Task: estimate the DFT-r2SCAN result for the (100) surface of BaCuBiAs (space group P4/nmm) (8.7 Å film).
Answer: mean density of states in a window of roughly ±0.2 eV centred on EF 0.354 states/eV per atom

Task: estimate the HSE06+D3(BJ) result for a 2D sheet of WReSe4 (space group Pmmn) (2 layers).
Answer: mean density of states in a window of roughly ±0.2 eV centred on EF 0.327 states/eV per atom

Q: What does DFT-r2SCAN give for the (11-20) surface plane of FeCo3Ni4 (space group R3m) (6.1 Å film)?
A: The mean density of states in a window of roughly ±0.2 eV centred on EF is 0.875 states/eV per atom, the near-EF spin polarization is -66.87 % and the largest local magnetic moment (spin contribution) is 3.258 Bohr magnetons.

Q: What does DFT-r2SCAN give for the (100) surface of Mn2PAs (space group Pmn21) (9.7 Å film)?
A: The mean density of states in a window of roughly ±0.2 eV centred on EF is 0.514 states/eV per atom, the near-EF spin polarization is -20.81 % and the largest local magnetic moment (spin contribution) is 3.296 Bohr magnetons.

Task: estimate the DFT-r2SCAN result for the (110) surface plane of Sc5Rh4Sn (space group P4/mmm) (8.9 Å film).
Answer: mean density of states in a window of roughly ±0.2 eV centred on EF 0.688 states/eV per atom

Task: estimate the DFT-HSE06 result for the (010) surface plane of Fe2Pd6Au (space group Fmmm) (11.4 Å film) (remark: doubtful: the cells may be in different spin or electronic states, so their differences needn't come from the stated change).
Answer: mean density of states in a window of roughly ±0.2 eV centred on EF 0.316 states/eV per atom, near-EF spin polarization -38.99 % and largest local magnetic moment (spin contribution) 3.812 Bohr magnetons

Q: What does DFT-r2SCAN give for the (110) surface plane of Y4Ag3Zn (space group P4/mmm) (7.5 Å film) (remark: doubtful)?
A: The mean density of states in a window of roughly ±0.2 eV centred on EF is 0.869 states/eV per atom.

Q: What does DFT-HSE06 give for the (001) surface plane of Mg3PdAu (space group Cmcm) (9.4 Å film)?
A: The mean density of states in a window of roughly ±0.2 eV centred on EF is 0.274 states/eV per atom.

Q: What does DFT-HSE06 give for a (001)-oriented film of Au5Cu4 (about 7 Å thick, with Li for the outermost Au) (remark: doubtful)?
A: The mean density of states in a window of roughly ±0.2 eV centred on EF is 0.236 states/eV per atom.

Q: What does BEEF-vdW give for the (010) surface plane of AgCu5 (space group Cmmm) (10.9 Å film) (remark: doubtful)?
A: The mean density of states in a window of roughly ±0.2 eV centred on EF is 0.265 states/eV per atom.

Task: estimate the DFT-r2SCAN result for the (100) surface of Fe3Pt2Ni (space group C2/m) (6.4 Å film).
Answer: mean density of states in a window of roughly ±0.2 eV centred on EF 0.689 states/eV per atom, near-EF spin polarization -54.81 % and largest local magnetic moment (spin contribution) 3.242 Bohr magnetons

Task: estimate the DFT-PBEsol result for TiVO3 (space group P2_1/m).
Answer: mean density of states in a window of roughly ±0.2 eV centred on EF 0.463 states/eV per atom, near-EF spin polarization 19.16 % and largest local magnetic moment (spin contribution) 0.185 Bohr magnetons

Q: What does DFT-PBEsol give for the (110) surface of Y5Bi4Se (space group I4/m) (20.6 Å film)?
A: The mean density of states in a window of roughly ±0.2 eV centred on EF is 0.291 states/eV per atom.

Q: What does DFT-HSE06 give for the (10-11) surface plane of Cu7Al6 (space group R-3m) (4.1 Å film)?
A: The mean density of states in a window of roughly ±0.2 eV centred on EF is 0.333 states/eV per atom.

Task: estimate the DFT (LDA) result for a 2D sheet of Nb7S12 (space group C2/m) (1 layer).
Answer: mean density of states in a window of roughly ±0.2 eV centred on EF 0.567 states/eV per atom

Q: What does DFT-r2SCAN give for a (10-10)-oriented film of MgNi2In (about 11 Å thick (on the ordered crystal's own axes), with Tl for the outermost In)?
A: The mean density of states in a window of roughly ±0.2 eV centred on EF is 0.652 states/eV per atom.

Task: estimate the DFT-HSE06 result for a (100) film of NbPt6Ni2 (about 11 Å thick (on the ordered crystal's own axes), with Au for the outermost Pt).
Answer: mean density of states in a window of roughly ±0.2 eV centred on EF 0.436 states/eV per atom

Task: estimate the DFT (LDA) result for ZrTiPd (space group P4/mmm).
Answer: mean density of states in a window of roughly ±0.2 eV centred on EF 0.773 states/eV per atom

Task: estimate the DFT-r2SCAN result for a (110)-oriented film of YScAgCu (about 10 Å thick).
Answer: mean density of states in a window of roughly ±0.2 eV centred on EF 0.873 states/eV per atom

Task: estimate the DFT-r2SCAN result for the (110) surface of RuB2 (space group Pmmn) (4.9 Å film).
Answer: mean density of states in a window of roughly ±0.2 eV centred on EF 0.374 states/eV per atom

Task: estimate the DFT-HSE06 result for a (11-20)-oriented film of TiAuAl (about 11 Å thick, with Ga for the outermost Al).
Answer: mean density of states in a window of roughly ±0.2 eV centred on EF 0.341 states/eV per atom, near-EF spin polarization -8.82 % and largest local magnetic moment (spin contribution) 1.094 Bohr magnetons

Q: What does TM give for the (0001) surface plane of Au2Sb (space group P6_3/mmc) (4.3 Å film) (remark: doubtful)?
A: The mean density of states in a window of roughly ±0.2 eV centred on EF is 0.644 states/eV per atom.

Q: What does r2SCAN+SOC give for the (101) surface plane of Ba5CaMg4 (space group P4/mmm) (12.6 Å film) (remark: doubtful)?
A: The mean density of states in a window of roughly ±0.2 eV centred on EF is 1.178 states/eV per atom.

Q: What does DFT-PBEsol give for the (110) surface plane of Hf3SiN (space group Cmcm) (6.4 Å film)?
A: The mean density of states in a window of roughly ±0.2 eV centred on EF is 0.882 states/eV per atom.